{"compound": "La2Ni4AsPN2", "space_group": "Amm2, no. 38", "method": "BEEF-vdW", "remark": "doubtful: it includes the strain energy of another functional's geometry", "excess enthalpy over a mechanical mixture of Cmcm LaNi2AsN and Cmcm LaNi2PN [meV atom⁻¹]": -0.233}